formula; case; theory; remark; O 1s core-level binding energy shift relative to the O average in the defect-free film [eV]
InGaZnO4 (amorphous, low density, 4.75 g/cm³); "O atom (of a hydroxyl; neighbours In at 2.08 Å (which has 4 O), In at 2.18 Å (6 O); H at 0.977 Å; 0.98 Å from the defect) at interstitial H (charge -1; as a hydroxyl; nearest metals In at 2.6 Å, Zn at 2.7 Å, In at 2.7 Å, Ga at 3.0 Å and Ga at 3.1 Å)"; LAK ΔSCF on r²SCAN geometries; "a learned potential made the glass; metals trap two of the electrons, and in HSE06 such forms are almost never as stable as charge +1; without the cell's charged background, about 0.2 eV higher per unit of positive charge"; 1.23